DFT results

DFT-r2SCAN run on tetragonal Rh₁₂Si₅ (No. 87) finished: average Bader volume of Rh = 15.3 Å3, average Bader volume of Si = 9.3 Å3
DFT-r2SCAN run on CrAl2 (Pnma) finished: electric field gradient V_zz at Cr = 1.07 ×10²¹ V/m², (V_xx − V_yy)/V_zz at the Cr site = 0.18, unsigned quadrupole coupling constant (QCC) of Cr = 3.87 MHz, highest Cr NQR frequency = 1.94 MHz
DFT-r2SCAN run on Pt8InAl2 (C2/m) finished: unsigned quadrupole coupling constant (QCC) of Al = 5.39 MHz, highest Al NQR frequency = 1.52 MHz
r2SCAN+rVV10 run on monoclinic Ho₂ScIn₃Te₆ (No. 12) finished: average volume per atom = 31.9 A^3/atom
DFT-r2SCAN run on TiRh6Al (P4/mmm) finished: elastic tensor component C11 = 433 GPa, elastic tensor component C12 = 108 GPa, elastic tensor component C13 = 199 GPa, elastic tensor component C33 = 346 GPa, elastic tensor component C44 = 167 GPa, elastic tensor component C66 = 62.3 GPa
DFT-r2SCAN run on Rb3K2IrO6 (C2/m) finished: average Bader volume of Rb = 24.8 Å3, average Bader volume of K = 18.7 Å3, average Bader volume of Ir = 10.5 Å3, average Bader volume of O = 15.2 Å3
r2SCAN + SOC run on tetragonal MnPt₆Sn (No. 123) finished: magnetocrystalline anisotropy constant = 2.40 MJ/m³, magnetocrystalline anisotropy (MCA) = 1.9 meV per magnetic atom, magnetocrystalline anisotropy field μ₀H_A = 13 T, dimensionless magnetic hardness (κ) = 3.71, upper limit of the energy product = 44 kJ/m³, spin magnetisation = 0.47 T
r2SCAN+rVV10 run on orthorhombic Ca₃YSe₄ (No. 65) finished: reflectance (λ = 450 nm) = 14 %, reflectance (λ = 550 nm) = 10 %, reflectance (λ = 633 nm) = 7 %, reflectance (λ = 650 nm) = 6 %
DFT-r2SCAN run on rhombohedral Sc₂AuAl₃ (No. 166) finished: magnetic moment on the scandium atom = 0.16 μB
r2SCAN+U run on LiPuO3 (Pnma) finished: Pu spin moment magnitude (with SOC) = 2.59 μB, total spin moment (SOC included) = 2.85 μB per formula unit
r2SCAN+rVV10 run on monoclinic CsPuGeSe₃ (No. 11) finished: electron effective mass along the b axis = 0.17 m_e, electron effective mass m_e* along the a direction = 2.5 m_e, m_e* (⊥ ab) = 22 m_e
r2SCAN+rVV10 run on trigonal GaSiTe₃ (No. 162) finished: energy above the hull (EAH) = 51 meV/atom, cohesive energy (E_coh) = 3.26 eV per atom, crystal density = 5.47 g/cc, ΔH_f (incl. SOC) = -0.182 eV per atom
DFT-r2SCAN run on rhombohedral Pa₂NpO₇ (No. 166) finished: 5f orbital population per Np atom (occupied states) = 3.8, occupied Np 5f band centre relative to the VBM = -0.77 eV, 2p orbital population per O atom (occupied states) = 4.6, occupied O 2p band centre relative to the VBM = -3.43 eV
DFT-r2SCAN run on GdFe4P12 (Im-3) (remark: metallic, and in good metals electrons carry most of the heat) finished: bulk-to-shear modulus ratio = 1.25, v_l = 7.97 km/s, S-wave velocity V_S = 4.96 km/s, average sound velocity = 5.47 km/s, Debye temperature θ_D = 679 K, minimum phonon thermal conductivity = 1.7 W/m-K
DFT-r2SCAN run on orthorhombic IrAsS (No. 31) finished: shortest As–S bond length = 2.34 Å, shortest Ir–S bond length = 2.39 Å
DFT-r2SCAN run on Mg3NiAg2 (P4/mmm) finished: ΔE_f = -0.15 eV per atom